Computed values

Q: What does r2SCANh give for Li2Mo3Se4 (P1)?
A: The formation energy is -0.9 eV per atom.